PBEsol predicts that PdZrHfS<sub>6</sub> (space group P1) has a mean distance from Hf to its 7 nearest neighbours of 2.590 Å.